Q: What does MACE-MPA-0 (machine-learned potential) give for monoclinic AgCdCsO2 (C2/m) (on the lattice of CsNaCdO2) (remark: without LO-TO splitting)?
A: The top optical phonon is 393 cm-1.

Q: What does PET-OMat-S (machine-learned potential) give for tetragonal InRu3Sc4 (P4/mmm)?
A: The bulk modulus is 117 GPa.